{"formula": "Ca2CoNi2", "sg": "C2/m", "xc": "r²SCAN", "remark": "not the ground state", "density of states N(E) averaged over approximately EF ± 0.4 eV [states/eV per atom]": 0.632, "Voigt–Reuss–Hill shear modulus [GPa]": 33.06, "VRH Young's modulus [GPa]": 85.42, "frequency of the highest optical mode at Γ in the computed cell [cm⁻¹]": 252.7, "largest local magnetic moment (spin contribution) [Bohr magnetons]": 1.847, "VRH Poisson's ratio": 0.292}
{"formula": "NiPt2Au9", "sg": "C2/m", "xc": "HSE06", "density of states N(E) averaged over approximately EF ± 0.4 eV [states/eV per atom]": 0.352}
{"formula": "LaSc4P4As", "sg": "Imm2", "xc": "r²SCAN", "density of states N(E) averaged over approximately EF ± 0.4 eV [states/eV per atom]": 0.118, "frequency of the highest optical mode at Γ in the computed cell [cm⁻¹]": 349.9, "mixing energy relative to La5P4As and Sc5P4As in the Immm structure [meV per atom]": 82.93}
{"formula": "Ta3NiPt", "sg": "Fmm2", "xc": "optB86b-vdW", "density of states N(E) averaged over approximately EF ± 0.4 eV [states/eV per atom]": 0.784}
{"formula": "V3Zn6Al2Ga", "sg": "C2/m", "case": "-0.75% biaxial strain in the (001) plane", "xc": "PBEsol", "density of states N(E) averaged over approximately EF ± 0.4 eV [states/eV per atom]": 0.398, "elastic strain energy [meV per atom]": 1.402, "average in-plane normal stress (+ tensile, − compressive) [GPa]": -2.299}
{"formula": "HfZrTi2Ta4Ge4", "sg": "Amm2", "case": "at 16 GPa", "xc": "optB86b-vdW", "density of states N(E) averaged over approximately EF ± 0.4 eV [states/eV per atom]": 0.525}
{"formula": "Mo3SnS7Te", "sg": "P3m1", "case": "+1% uniaxial strain along [1-100], other dimensions held", "xc": "OFR2", "density of states N(E) averaged over approximately EF ± 0.4 eV [states/eV per atom]": 0.093}
{"formula": "BaCa3Zn4Ge4", "sg": "C2/m", "case": "-0.8% uniaxial strain along [001]", "xc": "r²SCAN", "density of states N(E) averaged over approximately EF ± 0.4 eV [states/eV per atom]": 0.197, "elastic strain energy [meV per atom]": 0.607, "uniaxial stress (tension positive) [GPa]": -1.045}
{"formula": "SnGe7C4", "sg": "P3m1", "case": "-0.5% uniaxial strain along [11-20]", "xc": "r²SCAN", "density of states N(E) averaged over approximately EF ± 0.4 eV [states/eV per atom]": 0.137, "elastic strain energy [meV per atom]": 0.182, "uniaxial stress (tension positive) [GPa]": -0.804}
{"formula": "W2GeSi3", "sg": "P4/nmm", "xc": "r2SCAN+D3(BJ)-ATM+SOC", "density of states N(E) averaged over approximately EF ± 0.4 eV [states/eV per atom]": 0.127}
{"formula": "ScMnFe2Co2", "sg": "Imm2", "xc": "LDA", "density of states N(E) averaged over approximately EF ± 0.4 eV [states/eV per atom]": 1.073, "spin polarisation of the electronic states near the Fermi level [%]": -21.12, "largest local magnetic moment (spin contribution) [Bohr magnetons]": 3.371}
{"formula": "1T-PdTe2", "xc": "mBEEF", "density of states N(E) averaged over approximately EF ± 0.4 eV [states/eV per atom]": 0.436}
{"formula": "CrHfAs2", "sg": "P-3m1", "xc": "HSEsol", "density of states N(E) averaged over approximately EF ± 0.4 eV [states/eV per atom]": 0.322, "largest local magnetic moment (spin contribution) [Bohr magnetons]": 3.294}
{"formula": "Rh5Zn", "sg": "P4/mmm", "xc": "r²SCAN", "density of states N(E) averaged over approximately EF ± 0.4 eV [states/eV per atom]": 1.190}
{"formula": "MgLa2N2", "sg": "Fmmm", "xc": "PBEsol", "density of states N(E) averaged over approximately EF ± 0.4 eV [states/eV per atom]": 0.376}
{"formula": "TiRu", "sg": "P4/mmm", "xc": "HSE06", "density of states N(E) averaged over approximately EF ± 0.4 eV [states/eV per atom]": 0.166}
{"formula": "NbV2In", "sg": "P4/mmm", "xc": "PBEsol", "density of states N(E) averaged over approximately EF ± 0.4 eV [states/eV per atom]": 0.851, "frequency of the highest optical mode at Γ in the computed cell [cm⁻¹]": 285.9, "mixing energy relative to Nb3In and V3In in the P4/mmm structure [meV per atom]": 29.61}
{"formula": "Hf6SeS5", "sg": "P-62m", "xc": "HSE06", "density of states N(E) averaged over approximately EF ± 0.4 eV [states/eV per atom]": 0.237, "frequency of the highest optical mode at Γ in the computed cell [cm⁻¹]": 339.9, "mixing energy relative to HfSe and HfS in the P63/mmc structure [meV per atom]": 10.27}
{"formula": "Sn6STe5", "sg": "P-3m1", "case": "on the lattice of Pb6STe5", "xc": "r2SCAN+rVV10+SOC", "remark": "doubtful", "density of states N(E) averaged over approximately EF ± 0.4 eV [states/eV per atom]": 0.086}
{"formula": "Sc4Zr2ZnGaC2", "sg": "I4/mmm", "xc": "r2SCAN-L", "density of states N(E) averaged over approximately EF ± 0.4 eV [states/eV per atom]": 0.387}
{"formula": "Zr8AgAuGa2", "sg": "P422", "xc": "PBEsol", "density of states N(E) averaged over approximately EF ± 0.4 eV [states/eV per atom]": 1.144, "mixing energy relative to Zr4AgGa and Zr4AuGa in the I422 structure [meV per atom]": 1.007}
{"formula": "Ca2HfZrSb2P2", "sg": "P2/m", "xc": "MS-PBEl", "density of states N(E) averaged over approximately EF ± 0.4 eV [states/eV per atom]": 0.183, "mixing energy relative to Ca2HfZrSb4 and Ca2HfZrP4 in the P2/m structure [meV per atom]": 110.7}
{"formula": "1T-ZrTe2", "xc": "rVV10", "density of states N(E) averaged over approximately EF ± 0.4 eV [states/eV per atom]": 0.323}
{"formula": "PdNi2Cd3", "sg": "P4/mmm", "xc": "WC", "density of states N(E) averaged over approximately EF ± 0.4 eV [states/eV per atom]": 0.443}